[HSE] TaMoSi, (010) film, about 12 Å thick ({100} on the underlying tetragonal axes): calculated band gap = 0.00 eV
[r2SCAN+D3(BJ)-ATM] BaMoF6 (space group R-3m), (11-20) surface, 11.2 Å film (remark: doubtful: the gap is so narrow that the bands may be crossed or inverted): calculated band gap = 0.12 eV